DFT results

WMoS4 (space group P-3m1); r²SCAN+rVV10 shifted to the HSE06 gap; no(589 nm) 4.67; index of refraction along c at a wavelength of 589 nm 3.07
NiCoHf4 (space group I422); r2SCAN meta-GGA; mean atomic spin moment of cobalt including its induced spin density 1.07 μB
Al4Zn2Ba (space group Cmmm); r2SCAN meta-GGA; elastic tensor component C11 71.7 GPa; elastic tensor component C12 61.1 GPa; elastic tensor component C13 34.9 GPa; elastic tensor component C22 72.7 GPa; elastic tensor component C23 52.8 GPa; elastic tensor component C33 78.9 GPa
PaLiCsTe4 (space group P21/m); r²SCAN+rVV10; nearest-neighbour bond length d(Li–Te) 2.62 Å; nearest-neighbour bond length d(Pa–Te) 2.93 Å; nearest-neighbour bond length d(Cs–Te) 3.68 Å
Au3La2Si (space group Pmm2); r2SCAN meta-GGA; bulk modulus B0 83 GPa
Ga3IrMg3Ge2 (space group P-62m); r2SCAN meta-GGA; Fermi-level density of states 0.38 per eV per atom
InBiS2 (space group P21/m); r²SCAN+rVV10; average volume per atom 26.4 Å³ per atom
SnY6Ge2S3 (space group C2/m); r2SCAN meta-GGA; ε2^inter(0.5 eV) 25; ε2^inter(0.75 eV) 14; ε2^inter(1 eV) 13; ε2^inter(1.25 eV) 14; ε2^inter(1.5 eV) 12; ε2^inter(2 eV) 9.6
Mg3K2SiP4 (space group C222); r2SCAN meta-GGA; energy spacing of the two uppermost valence bands 0.21 eV
MgZn(SO4)2 (space group P21/c); r2SCAN meta-GGA; elastic tensor component C46 1.8 GPa
Pt4Ni7Co (space group P-1); r2SCAN meta-GGA; Co 3d partial density of states at the Fermi level per eV per Co atom 1.03; Ni 3d partial density of states at the Fermi level per eV per Ni atom 0.97; Pt 5d partial density of states at the Fermi level per eV per Pt atom 0.48
Ga12Mg17 (space group I-43m); r2SCAN meta-GGA; bulk modulus B0 51 GPa